CoIn (#221)
functional: SCAN
density of states within about 0.2 eV of the Fermi level: 0.566 states/eV per atom
mean Fermi velocity: 5.659 10⁵ m/s
spin polarisation near the Fermi level: -30.67 %
largest spin moment on one atom: 0.978 μB

NbTiSe3Te (P3m1), +1.5% biaxial strain in the (0001) plane
functional: DFT-LDA
density of states within about 0.2 eV of the Fermi level: 0.980 states/eV per atom

O₂PbTeTi (#107)
functional: rev-vdW-DF2
density of states within about 0.2 eV of the Fermi level: 0.278 states/eV per atom

In₃Ni₂Pd (#65), (001)-plane biaxial strain: +1%
functional: BLYP
density of states within about 0.2 eV of the Fermi level: 0.525 states/eV per atom

HfTa2NbC4 (Cm), -1.5% biaxial strain in the (001) plane
functional: r2SCAN+rVV10
density of states within about 0.2 eV of the Fermi level: 0.291 states/eV per atom

Si₄TaTi₃ (#47)
functional: optB86b-vdW
density of states within about 0.2 eV of the Fermi level: 0.605 states/eV per atom

AlBP₂ (#164)
functional: DFT-LDA
density of states within about 0.2 eV of the Fermi level: 0.304 states/eV per atom

ZrMo2HfSi4 (Pmm2), at 4 GPa
functional: LAK
density of states within about 0.2 eV of the Fermi level: 0.361 states/eV per atom